Computed values

Q: What does optB88-vdW give for a free-standing 2D crystal of Re$_{3}$Se$_{4}$Cl (P$\bar{1}$) (1-layer slab)?
A: The electron affinity is 5.2 eV.

Q: What does PET-OMAD-S (machine-learned potential) give for Nb$_{4}$C$_{3}$N$_{2}$ (C2/m)?
A: The volume is 12 Å³ per atom.

Measurements on SiO2 (amorphous) find an electron affinity of 0.9 eV (298 K).
Task: estimate the DFT-PBEsol result for the (100) surface of stishovite (silicon dioxide) (P4$_{2}$/mnm) (film thickness 8.5 Å).
Answer: electron affinity 4.1 eV

Task: estimate the DFT-PBE result for Li$_{3}$PSe$_{3}$S (Cm).
Answer: volume 23 Å³ per atom

Q: What does DFT-PBEsol give for a neutral Ge vacancy in Heusler FeCo2Ge (Fm-3m) (32-atom cell) (remark: doubtful)?
A: The density of states within about 0.4 eV of the Fermi level is 0.581 states/eV per atom and the spin polarisation near the Fermi level is -22.06 %.

Q: What does DFT (LDA) give for the (100) surface of IrSbS (Pmn2$_{1}$) (film thickness 7.7 Å)?
A: The surface energy is 1.7 J/m².

Task: estimate the DFT-PBEsol result for the (11-20) surface of GeSnC2 (R3m) (6.8 Å film).
Answer: calculated band gap 0.0 eV

Q: What does SevenNet-l3i5 (machine-learned potential) give for P substituting for S in Cd3SSe2 (P-3m1) (1 in 4)?
A: The substitution energy is 1.5 eV.

Q: What does DFT-PBE give for a neutral O vacancy (site 2 of 8) in MgZn7O8 (Pm) (32-atom cell)?
A: The mean outward shift of the defect site's first shell of neighbours is -0.133 Å and the largest shift of a host atom is 0.279 Å.

Task: estimate the MACE-MPA-0 (machine-learned potential) result for the neutral point defect V$_{Hf}$ (site 2 of 2) in HfZrN$_{2}$ (P$\bar{3}$m1) (36-atom cell, μ$_{i}$ = μ$_{i}$(pure element)).
Answer: formation energy 1.9 eV

Q: What does DFT-PBEsol give for the (010) surface of HfSnO$_{4}$ (Cmmm) (film thickness 13.7 Å)?
A: The mean distance to the nearest neighbour is 2.021 Å, the distance between the film's outermost nuclei is 13.16 Å and the shortest distance between two atoms is 1.968 Å.

Q: What does DFT-PBE give for InAl$_{2}$GaO$_{6}$ (R3) (remark: doubtful)?
A: The hole mass (harmonic mean over directions) is 1.925 m_e.

Q: What does DFT-PBE give for Ba$_{4}$Hf$_{2}$Zr$_{2}$S$_{11}$O (I4/mmm)?
A: The mean electron effective mass is 0.25 electron masses.

Task: estimate the PET-MAD-S 1.6 (machine-learned potential) result for In$_{4}$P$_{3}$As (Cm).
Answer: shear modulus (Hill average) 28.96 GPa, Young's modulus (Hill average) 75.28 GPa, Poisson's ratio (Hill average) 0.300, Vickers hardness (empirical estimate) 4.373 GPa, longitudinal speed of sound in a polycrystal 4.530 km/s and transverse speed of sound in a polycrystal 2.422 km/s

Q: What does PET-OMat-S (machine-learned potential) give for Ga substituting for B in Mo3B2 (P4/mbm) (1 in 12)?
A: The substitution energy is 2.2 eV.

Q: What does DFT (r2SCAN) give for the point defect In$_{Zn}$ in Mg$_{3}$ZnO$_{4}$ (P3m1) (substituted fraction x = 1/4) (remark: doubtful)?
A: The net spin moment of the cell is 0.124 μB and the largest spin moment on one atom is 0.020 μB.